1. La5Sb3Br (space group P63/mcm): r2SCAN meta-GGA (1/ρ)(dρ/dT) at 300 K 0.34 % per K, 77 K resistivity 16 uOhm cm, resistivity of a 8 nm nanowire along the most favorable of the three axes at 300 K 54 uOhm cm, current-weighted electron mean free path at 300 K 4.7 nm, Drude scattering time τ at 300 K 12 fs, electronic part of the thermal conductivity at 300 K derived from the electrical resistivity via the W–F law 9.4 W/m-K
2. WCu2Te4 (space group I-42m): r²SCAN and r²SCAN+rVV10 largest linear electro-optic coefficient 4.66 pm/V, largest product of the cubed refractive index and the Pockels coefficient 157 pm/V, highest n³r normalized by the relative permittivity in the field direction 14.3 pm/V